r²SCAN+rVV10 run on freestanding Hf0.5Zr0.5O2 membrane with (-111) faces and 5 cation layers, derived from the monoclinic P21/c polymorph, Hf and Zr on alternate atomic planes, top and bottom surfaces each with 4 O exchanged for 4 NH per 44 Å² cell (remark: not checked against measurements) finished: mean bond length in cation plane 1 from each surface, averaged over both sides = 2.146 Å, mean bond length in cation plane 2 from each surface, averaged over both sides = 2.145 Å, mean bond length in cation plane 3 from each surface, averaged over both sides = 2.131 Å
HSE run on c-BN, carbon-sulfur pair (CB–SN), charge +1, spin 1/2, about C3v symmetry, nucleus: B with 4 N at 1.54 to 1.56 Å, 2.28 Å from the atom with the most spin, mean of 3 alike finished: nuclear quadrupole coupling constant of ¹¹B = 0.38 MHz, asymmetry parameter of the electric-field-gradient (EFG) tensor = 0.60, spin density integrated over the atom's Voronoi cell = 0.015 electrons, integrated s spin density inside the atomic PAW sphere = 0.002 electrons, p-projected spin magnetization within the atom's PAW sphere = 0.001 electrons
ωB97M-V//r²SCAN+rVV10 run on (001) SnF4 surface, reaction SnBr3* + F* + SiBr4(g) → SnBr4* + SiFBr3(g) at a top Sn atom (originally bonded to 6 F), 1.65 nm² supercell (remark: not checked against measurements; a state may be metastable) finished: reaction energy for uptake of the ligand = -0.54 eV
HSE run on rhombohedral BaTiO3, vanadium dopant on a titanium site, chemical potentials referenced to the elemental phases (remark: a hybrid suits this metal reservoir poorly; not checked against measurements) finished: formation energy ΔE_f with the Fermi level at the center of the bandgap = 1.83 eV, favoured charge state with the Fermi energy at the middle of the band gap = 1 e, ΔE_f(q = +1) with the Fermi energy at the VBM = -0.25 eV, ΔE_f(q = 0) with the Fermi energy at the VBM = 2.02 eV, ΔE_f(q = -1) with the Fermi energy at the VBM = 4.70 eV, ΔE_f(q = -2) with the Fermi energy at the VBM = 8.00 eV
rev-vdW-DF2 run on single F adatom on a free-standing 2H WSe2 monolayer with 2% in-plane biaxial compression (remark: a carrier spreads over the cell; its spin or shape changed in this method; not checked against measurements) finished: binding energy of the free neutral atom to the sheet (positive if bound) = 1.98 eV
ωB97X-D3(BJ) run on gas-phase insertion MoHCp(CO)3 + SiH2 → Mo(SiH3)Cp(CO)3 finished: r_Mo–H (broken bond, product geometry) = 3.36 Å, Mayer's bond order for the ruptured molybdenum-hydrogen bond in the reaction product = 0.02, r(Mo–Si) for the bond formed in the product = 2.54 Å, BO_Mayer(Mo–Si) of the new bond in the product = 0.81, r(Si–H) for the bond formed in the product = 1.49 Å, BO_Mayer(Si–H) of the new bond in the product = 0.93
r²SCAN+rVV10 run on one Se atom on a free-standing h-BN sheet, one layer thick, with a 21.8° tilt boundary of pentagonal and heptagonal rings containing N–N bonds, defect relaxes to a structure with nonequivalent sides, one referred to as upper, at the TS for threading through (remark: bonds of the sheet break open) finished: guest z-position relative to the sheet's mid-plane, positive upward = 0.30 Å, atoms-in-molecules (Bader) charge of the selenium atom = 0.54 e, on-site magnetic moment of Se within the PAW radius = 0.00 μ_B, minimum interatomic distance d_min between guest selenium and the sheet's nitrogen = 1.86 Å, minimum interatomic distance d_min between guest selenium and the sheet's boron = 1.93 Å, maximum atomic displacement in the sheet = 3.17 Å
DFT-LDA run on zb-AlN supercell with Ca substituted at 12.5% of the cation positions and 4.17% of the N positions emptied to compensate, zero stress, one Al42Ca6N46 special quasirandom structure (SQS) (remark: not checked against measurements) finished: a-axis length = 4.437 Å